Compound	Symmetry	Case	Theory	Adsorption energy of N by RPBE [eV]
PrIr2B2	Fddd	(111) surface	RPBE	-1.04
(100) NaCl-type ScAs surface	-	-	RPBE	1.35